| compound | space group | case | method | remark | result | experimental value |
|---|---|---|---|---|---|---|
| Pd8SnSb2 | C2/m | - | PET-MAD-S 1.6 (machine-learned potential) | - | formation energy from the elements -0.4 eV per atom | - |
| HfPtNi$_4$ | F$\bar{4}$3m, #216 | neutral Ni vacancy, 24-atom cell | PBEsol | - | D(E) averaged from about 0.4 eV below to about 0.4 eV above E$_F$ 1.190 states/eV per atom | - |
| Sr$_4$ZnIn | P4/mmm, #123 | neutral Sr vacancy (13-fold site), 24-atom cell, from the pure elements | PET-OMAD-S (machine-learned potential) | - | E$_{form}$ 1.2 eV | - |
| (100) La$_3$AuAg$_3$ surface | Imm2, #44 | 5.6 Å film | PBEsol | - | D(E) averaged from about 0.2 eV below to about 0.2 eV above E$_F$ 0.832 states/eV per atom | - |
| (11$\bar{2}$0) In$_2$AlN$_3$ surface | P$\bar{3}$m1, #164 | 9.4 Å film | PBEsol | - | WF 4.6 eV | - |
| (001) oP10-chromium tetraboride surface | - | 4.2 Å film | r2SCAN | - | WF 4.8 eV | - |
| Al2SiS | I-42d | - | LDA | - | electron effective mass m* 0.32 m0 | - |
| CeAgSi$_2$ | Cmcm, #63 | - | r2SCAN | - | magnetic moment 0.2 μ_B/atom | - |
| Sn$_3$Pb$_5$S$_2$Se$_4$Te$_2$ | I4/mmm, #139 | - | PBEsol | doubtful: the cell and its end members may not have kept one structure | energy relative to the composition-weighted average of Sn$_4$SSe$_2$Te and Pb$_4$SSe$_2$Te in their P4/mmm forms 8.904 meV/atom | - |
| (001) Cd$_4$SnSe$_5$ surface | I4/mmm, #139 | 14.2 Å film | r2SCAN | - | D(E) averaged from about 0.2 eV below to about 0.2 eV above E$_F$ 0.143 states/eV per atom | - |
| HfZrTiN$_2$ | Cm, #8 | - | PET-MAD-S 1.6 (machine-learned potential) | - | V/N 13 Å^3/atom | - |
| bismuth telluride (Bi$_2$Te$_3$) | R3m, #160 | - | r2SCAN+D4 | - | electron effective mass m* 0.12 m0 | Bi2Te3 (tetradymite, R-3m): electron mass = 0.58 m_e (density-of-states) |